Computed values

compound; symmetry; case; functional; volume [Å³ per atom]
RbCsHgTe; F-43m, No. 216; -; HSE06; 44.0
ordered AlAs0.8Sb0.2; I-4m2, No. 119; -1% uniaxial deformation along [001]; PBEsol; 24.0
MgSnAsSb; R3m, No. 160; -; BEEF-vdW; 32.3
Zn3PI3; Pm, No. 6; -; PBEsol; 28.9